* Cs2ReIBr5 in I4mm, tetragonal: r2SCAN+rVV10 Br 4p electron count per atom (filled states) 5.4, bromine 4p band centre (filled states only, valence band top at zero) -2.10 eV
* Ba2YTi3O8 in P4/mmm, tetragonal: r2SCAN+U O 2p electron count per atom (filled states) 5.0, occupied O 2p band center relative to the Fermi level -5.60 eV